Calculated properties

## In3ClF2 [P21/m, monoclinic]
HSE06 results
assured HSE06 hole DOS effective mass: 0.48 m_0